Simulation summary

tetragonal P42/nmc phase of HfO2 with Gd (12.5% of cation sites) and Si (6.25% of cation sites), charge-balanced by vacancies on 3.12% of the O sublattice, 0 GPa, Hf26Gd4Si2O62 quasirandom supercell, single configuration / HSE06 on r2SCAN+rVV10 geometries (remark: not checked against measurements; the polar phase is strongly distorted; the tetragonal cell is distorted, and is tetragonal only on average; 4f levels left out) / highest occupied level relative to that of the polar Pca2_1 phase, aligned at the anions: -0.21 eV / ΔE_CBM vs polar Pca21 phase (anion alignment): 0.20 eV
antipolar orthorhombic (Pbca) ZrO2 with Ge on 6.25% of the cation sites and Ti on 6.25% of the cation sites, stress-free, one quasi-random Zr28Ge2Ti2O64 cell / HSE06 on r2SCAN+rVV10 geometries (remark: not checked against measurements; the polar phase is strongly distorted) / highest occupied level relative to that of the polar Pca2_1 phase, aligned at the anions: 0.19 eV / ΔE_CBM vs polar Pca21 phase (anion alignment): -0.17 eV